First-principles data

Within r²SCAN, orthorhombic CaRhGe$_{3}$ [Cmmm, no. 65] is found to have a states at the Fermi level per eV per atom of its element (Ca 3d) of 0.27, a states at the Fermi level per eV per atom of its element (Rh 4d) of 0.56, a states at the Fermi level per eV per atom of its element (Ge 4s) of 0.041 and a states at the Fermi level per eV per atom of its element (Ge 4p) of 0.32.

Within r2SCAN+rVV10, monoclinic Na$_{3}$HoI$_{6}$ [C2, no. 5] is found to have a distance to the next valence band of 0.00 eV.

Within r2SCAN+rVV10, Ba6As3O [Cmc21] is found to have a formation energy of -1.54 eV/atom.

Within HSE, EuNiAtO₆ [P312] is found to have a theoretical least direct gap of 2.05 eV.

Within HSE, triclinic LiNiBO$_{3}$ (lithium nickel borate) [P$\bar{1}$, no. 2] is found to have a theoretical band gap of 4.66 eV.

Within r²SCAN, orthorhombic FeHf$_{5}$Te$_{3}$ [Pnma, no. 62] is found to have an electrons per atom (filled shells, Fe 3d) of 6.8, a band centre from the Fermi level (filled shells, Fe 3d) of -2.23 eV, an electrons per atom (filled shells, Hf 5d) of 3.1, a band centre from the Fermi level (filled shells, Hf 5d) of -2.23 eV, an electrons per atom (filled shells, Te 5s) of 1.7 and a band centre from the Fermi level (filled shells, Te 5s) of -12.07 eV.

LaAcN₂ [R-3m] was studied in r²SCAN, where its mean Bader charge (La) equals 1.83 e, its mean Bader charge (Ac) equals 1.92 e and its mean Bader charge (N) equals -1.87 e.

K3Pm2DySe6 [C2/m] was studied in r2SCAN+rVV10 shifted to the HSE06 gap (remark: 4f levels left out), where its onset of direct absorption at 1 per μm equals 3.34 eV, its theoretical onset above band gap equals 0.68 eV, its onset of direct absorption at 10 per μm equals 3.46 eV, its direct absorption at 589 nm equals 0.00 per μm and its efficiency of an ideal solar cell 0.5 μm thick by direct absorption equals 1.6 %.

Within r²SCAN, Ca2Pd3In [R-3m] is found to have a nearest neighbours (Pd–In) of 2.71 Å and a nearest neighbours (Ca–Pd) of 3.14 Å.

orthorhombic AgAsS [Pnma, no. 62] was studied in r²SCAN, where its mean Bader charge (Ag) equals 0.38 e, its mean Bader charge (As) equals 0.30 e and its mean Bader charge (S) equals -0.68 e.

orthorhombic Sc$_{6}$Rh$_{2}$In [Immm, no. 71] was studied in r²SCAN, where its states at the Fermi level equals 1.01 per eV per atom.

Within r2SCAN+rVV10, Ba4As2O [I4mm] is found to have an energy above hull of 0.0 meV/atom, a cohesive energy of 4.36 eV/atom and a density of 5.22 g/cm³.

Within r²SCAN, tetragonal Zr$_{2}$TiAgN [P4/mmm, no. 123] is found to have a nearest neighbours (Ti–N) of 2.05 Å, a nearest neighbours (Zr–N) of 2.25 Å and a nearest neighbours (Zr–Ag) of 3.04 Å.

Within r2SCAN+U+rVV10 shifted to the HSE06 gap, monoclinic MnInCl$_{3}$ [C2/m, no. 12] is found to have a refractive index at long wavelengths of 1.97, an electronic permittivity of 3.89, a refractive index at 589 nm of 2.06, a birefringence at long wavelengths of 0.083, a birefringence at 589 nm of 0.138 and a Abbe number of 14.

orthorhombic ordered FeGa$_{0.25}$Al$_{0.75}$ [Pmmm, no. 47] was studied in r²SCAN, where its shear modulus equals 81.1 GPa, its Young's modulus equals 204 GPa, its Poisson ratio equals 0.26, its density equals 6.08 g/cm³, its hydrostatic bulk modulus equals 141 GPa and its universal anisotropy index equals 1.9.

tetragonal LaGa$_{2}$Ge$_{2}$ [I4/mmm, no. 139] was studied in r²SCAN, where its permittivity at 633 nm (ε1) equals -8.0 and its permittivity at 633 nm (ε2) equals 29.